ordered Sr1.5Ca0.5MnO4(001) slab (space group P4mm), top layer O, then Sr, MnO2 and Ca, from the bulk band edges by hybrid DFT (HSE06) => ionization energy 4.6 eV
Y3MnAlS7(10-10) slab (space group P63), top layer half a plane of Mn, then S, from the bulk band edges by DFT (r2SCAN) => conduction band minimum below the vacuum level 3.2 eV
La2Cu2In(100) slab (space group P4/mbm), top layer La, then Cu by DFT (r2SCAN) => scalar surface stress ½ Tr f (positive if tensile) 0.7 N/m
ordered AgGa0.5Al0.5Te2 (space group I-4), gallium-on-silver antisite (Ga_Ag), site 2a: 0 0 0 by hybrid DFT (HSE06) (remark: further charges may be stable) => transition level ε(+2/0) measured from the VBM 0.72 eV, transition level ε(+2/0) measured down from the CBM 0.92 eV
Sr2ScGeSe5(010) slab (space group Cmc21), top layer half a plane of Se, then Se by r2SCAN+rVV10 => outward shift δz of outer Se atoms with respect to mid-slab 0.01 angstrom
Ga3AlP4 (space group P-43m), Ga vacancy by r2SCAN with HSE06 band edges => transition level ε(-2/-3) measured from the VBM 1.42 eV, transition level ε(-2/-3) measured down from the CBM 0.88 eV
Tm3Ni6Al2(110) slab (space group Im-3m), top layer 2 Tm, then 5 Ni by DFT (r2SCAN) => workfunction 3.4 eV
Sr2AuAl7(112) slab (space group P4mm), top layer 2 Al, then Sr2Al4 by DFT (r2SCAN) => workfunction 3.9 eV